Formula, Theory, Result
rhombohedral LaAlO3(01-12)/rhombohedral NaLuS2(10-14) interface, r²SCAN+rVV10, shortest distance across the interface 2.06 angstrom
anti-ThCr2Si2-type Gd2BiO2(101)/hexagonal InN(10-10) interface, r²SCAN+rVV10, shortest distance across the interface 2.21 angstrom; interface dipole Δ -2.11 eV
cubic ScAl3(100)/orthorhombic InBr(010) interface, r²SCAN+rVV10, shortest distance across the interface 2.77 angstrom; interface dipole Δ 0.41 eV
P63/mmc Sr(0001) on I-42m Cu2CdSiTe4(110), r²SCAN+rVV10, shortest distance across the interface 2.96 angstrom; interface dipole Δ -2.06 eV
cubic FeCo(110)/monoclinic NbAs2(001) interface, r²SCAN+rVV10, shortest distance across the interface 2.40 angstrom; work function of the film minus that of the substrate 0.91 eV
hexagonal Re(0001)/SiO2(101) [P4_12_12] interface, r²SCAN+rVV10, shortest distance across the interface 2.08 angstrom; interface dipole Δ -2.00 eV
hexagonal Co(0001)/rhombohedral AgScO2(0001) interface, r²SCAN+rVV10, shortest distance across the interface 2.52 angstrom; interface dipole Δ 1.21 eV
TiSi2(021) [Cmcm]/orthorhombic RbO(011) interface, r²SCAN+rVV10, shortest distance across the interface 3.53 angstrom; interface dipole Δ 3.04 eV